First-principles data

formula, space group, functional, Fermi-level density of states [per eV per atom]
Ti2Cr3Fe, R-3m, r2SCAN, 0.58
Ca₃Ag₈Sn, R3m, r2SCAN, 0.30
Hf₅Ru₄Zn, P4/mmm, r2SCAN, 0.15
CuNiSe₃, C2/m, r2SCAN, 0.34
CaLa2Ag, Immm, r2SCAN, 1.28
Ni₂RhGa₃, P4/mmm, r2SCAN, 0.34
HfTi2InB, P4/mmm, r2SCAN, 0.27
Ba₃Au₄Zn₂Al₂, P-3m1, r2SCAN, 0.58